Calculated properties

1. LiTi3Co8Si4 (Pm-3m, No. 221): DFT (r2SCAN) total magnetic moment per atom 0.31 μB per atom
2. MgAg2TiSe4 (I-4, No. 82): PBE0 calculated maximum gap around the Fermi energy 2.742 eV, calculated HOMO-LUMO energy gap ΔE_HL 2.742 eV
3. GaSiO3 (P-31m, No. 162): DFT (LDA) average electron effective mass 0.40 m_e
4. Sr2MgGa3Sn4 (C222, No. 21), zinc substitutional on tin (site 1 of 3), 1 of 12 replaced: DFT-PBEsol electronic DOS in a window of about ±0.4 eV centered on the Fermi energy 0.385 states/eV per atom